Computed values

Q: What does LDA give for WSSe (P3m1, no. 156)?
A: The directionally averaged hole effective mass (harmonic mean) is 0.837 m_e.

Q: What does MS2 give for Si2N2O (Cmc21) (+2% uniaxial strain along [001])?
A: The directionally averaged hole effective mass (harmonic mean) is 2.293 m_e.

Task: estimate the PBEsol result for Mg3Zn2O5 (R-3m).
Answer: directionally averaged hole effective mass (harmonic mean) 1.098 m_e, G_H 91.05 GPa, modulus of elasticity (Hill average) 231.4 GPa, elastic stiffness constant C11 312.5 GPa and elastic stiffness constant C12 102.0 GPa

Task: estimate the PBEsol result for B₂Al₂P₃As (Amm2, no. 38).
Answer: directionally averaged hole effective mass (harmonic mean) 0.294 m_e, G_H 70.55 GPa, modulus of elasticity (Hill average) 174.4 GPa, ν_H 0.236 and Vickers hardness (empirical model) 10.65 GPa

Q: What does PBE give for Li2TaNbO6 (P4/m) (remark: doubtful)?
A: The directionally averaged hole effective mass (harmonic mean) is 1.784 m_e.

Q: What does PBEsol give for hafnium zirconium titanium oxide (Hf₂ZrTiO₈) (C222, no. 21) (+1.2% (001) biaxial strain) (remark: doubtful)?
A: The directionally averaged hole effective mass (harmonic mean) is 2.257 m_e.

Task: estimate the r2SCAN result for potassium lanthanum hafnium oxide (KLaHf₂O₆) (I4̄2m, no. 121).
Answer: directionally averaged hole effective mass (harmonic mean) 1.306 m_e

Task: estimate the PBEsol result for Cu2InGaO4 (P2/m) (remark: doubtful).
Answer: directionally averaged hole effective mass (harmonic mean) 1.072 m_e

Task: estimate the GLLB-SC result for ferroelectric LiTaO3 (R3c) (+3.6% biaxial strain in the (0001) plane) (remark: doubtful).
Answer: directionally averaged hole effective mass (harmonic mean) 3.492 m_e

Q: What does PBE give for indium aluminum oxide (InAlO₃) (R32, no. 155) (-0.75% (112̄0) biaxial strain) (remark: doubtful)?
A: The directionally averaged hole effective mass (harmonic mean) is 1.808 m_e.

Task: estimate the RPBE result for Ga₂B₂N₃P (Cm, no. 8) (constrained to the Al₂B₂N₃P lattice).
Answer: directionally averaged hole effective mass (harmonic mean) 0.480 m_e

Q: What does PBEsol give for indium aluminum phosphide (In₃AlP₄) (Pm, no. 6) (constrained to the In₃AlAs₄ lattice)?
A: The directionally averaged hole effective mass (harmonic mean) is 0.127 m_e.

Q: What does r2SCAN give for barium titanium tin oxide (Ba₂TiSnO₆) (Amm2, no. 38) (-1% [001] uniaxial strain) (remark: doubtful)?
A: The directionally averaged hole effective mass (harmonic mean) is 1.237 m_e.

Q: What does PBE give for yttrium scandium indium nitride (YSc₂In₂N₅) (Cmcm, no. 63)?
A: The directionally averaged hole effective mass (harmonic mean) is 0.362 m_e.

Task: estimate the PBE result for Sr2AlTaO6 (P4/mmm) (remark: doubtful).
Answer: directionally averaged hole effective mass (harmonic mean) 1.379 m_e

Q: What does LDA (VWN) give for magnesium titanate (MgTiO₃) (R3m, no. 160)?
A: The directionally averaged hole effective mass (harmonic mean) is 1.466 m_e.

Q: What does LDA give for Cd₃H₄O₅ (P3̄m1, no. 164) (remark: doubtful)?
A: The directionally averaged hole effective mass (harmonic mean) is 0.964 m_e.

Q: What does optB88-vdW give for tantala (Ta₂O₅) (C2/m, no. 12) (-1% (001) biaxial strain) (remark: doubtful)?
A: The directionally averaged hole effective mass (harmonic mean) is 1.318 m_e.

Task: estimate the r2SCAN result for lead strontium titanium oxide (PbSrTi₂O₆) (P4/mmm, no. 123) (external pressure of 10 GPa).
Answer: directionally averaged hole effective mass (harmonic mean) 0.488 m_e

Task: estimate the optB88-vdW result for tantalum niobium oxide (TaNbO₅) (P2/m, no. 10) (remark: doubtful).
Answer: directionally averaged hole effective mass (harmonic mean) 4.481 m_e

Q: What does RPBE give for indium gallium aluminum nitride (In₂GaAl₃N₆) (P31m, no. 157) (-2.4% [0001] uniaxial strain)?
A: The directionally averaged hole effective mass (harmonic mean) is 0.555 m_e.

Task: estimate the PBEsol result for stannite Cu2ZnGeS4 (I-42m) (at 4 GPa).
Answer: directionally averaged hole effective mass (harmonic mean) 0.306 m_e

Q: What does PBE give for Sn₂GeSiO₈ (C2, no. 5) (-1.5% equibiaxial strain in (001), other strain components zero) (remark: doubtful)?
A: The directionally averaged hole effective mass (harmonic mean) is 4.029 m_e.

Task: estimate the PBEsol result for Cs₃Cl₂Br (Immm, no. 71) (uniaxially strained by -3.6% along [100], zero transverse strain) (remark: doubtful).
Answer: directionally averaged hole effective mass (harmonic mean) 1.554 m_e

Q: What does PW91 give for thallium lead iodide (TlPbI₃) (Pm3̄m, no. 221)?
A: The directionally averaged hole effective mass (harmonic mean) is 0.120 m_e.

Q: What does PBEsol give for a sheet of SnPt3Se8?
A: The directionally averaged hole effective mass (harmonic mean) is 0.577 m_e.

Task: estimate the GLLB-SC result for TiSiC2 (P3m1) (at 12 GPa).
Answer: directionally averaged hole effective mass (harmonic mean) 0.800 m_e

Task: estimate the PBEsol result for yttrium tantalate (YTaO₄) (P2₁, no. 4) (+1.6% (001) biaxial strain).
Answer: directionally averaged hole effective mass (harmonic mean) 2.250 m_e, energy relative to the unstrained structure 6.308 meV per atom and mean in-plane stress σ_∥ (positive = tensile) 5.563 GPa

Task: estimate the GLLB-SC result for Be₃Zn₃S₄Se₂ (Cm, no. 8) (+0.5% [001] uniaxial strain).
Answer: directionally averaged hole effective mass (harmonic mean) 0.460 m_e

Q: What does PBE give for Ba2PbSn3O9 (P4/mmm) (at 5 GPa) (remark: doubtful)?
A: The directionally averaged hole effective mass (harmonic mean) is 1.469 m_e.

Q: What does PW91 give for LaSb₅O₁₂ (R3̄m, no. 166) (remark: doubtful)?
A: The directionally averaged hole effective mass (harmonic mean) is 1.944 m_e.

Task: estimate the PBE result for lead zirconium tin oxide (Pb₂ZrSnO₆) (P4/mmm, no. 123) (external pressure of 9 GPa) (remark: doubtful).
Answer: directionally averaged hole effective mass (harmonic mean) 0.493 m_e